First-principles data

## AlN, two-dimensional crystal
PBE0@PBE results
electron affinity χ: 1.83 eV